Simulation summary

formula & space group & functional & energy of formation [eV/atom] & measured \\
\hline
GaHfPd$_{2}$ & Fm-3m & r2SCANh & -0.80 & - \\
antifluorite K2O & Fm-3m & MS2 & -1.03 & formation enthalpy -363.2 kJ/mol (antifluorite, 298 K) \\